[DFT (r2SCAN)] La2Pd2GeP in P-6m2: electrons per atom (filled shells, Ge 4s) = 1.4, band centre from the Fermi level (filled shells, Ge 4s) = -8.37 eV, electrons per atom (filled shells, Ge 4p) = 3.1, band centre from the Fermi level (filled shells, Ge 4p) = -2.00 eV, electrons per atom (filled shells, P 3p) = 3.8, band centre from the Fermi level (filled shells, P 3p) = -2.95 eV
[DFT (r2SCAN)] Ga6InAg2 in C2/m: electrons per atom (filled shells, Ag 4d) = 9.7, band centre from the Fermi level (filled shells, Ag 4d) = -5.49 eV, electrons per atom (filled shells, In 5s) = 1.2, band centre from the Fermi level (filled shells, In 5s) = -5.15 eV, electrons per atom (filled shells, In 5p) = 1.8, band centre from the Fermi level (filled shells, In 5p) = -3.79 eV
[DFT (r2SCAN)] monoclinic LaTaO4 in P21/c: electrons per atom (filled shells, La 5d) = 1.1, band centre from the valence band top (filled shells, La 5d) = -2.41 eV, electrons per atom (filled shells, La 4f) = 0.2, band centre from the valence band top (filled shells, La 4f) = -1.31 eV, electrons per atom (filled shells, Ta 5d) = 2.3, band centre from the valence band top (filled shells, Ta 5d) = -3.40 eV
[DFT (r2SCAN)] Cu2ZrY in P4/mmm: electrons per atom (filled shells, Y 4d) = 2.3, band centre from the Fermi level (filled shells, Y 4d) = -2.02 eV, electrons per atom (filled shells, Zr 4d) = 3.3, band centre from the Fermi level (filled shells, Zr 4d) = -2.14 eV, electrons per atom (filled shells, Cu 3d) = 9.6, band centre from the Fermi level (filled shells, Cu 3d) = -3.38 eV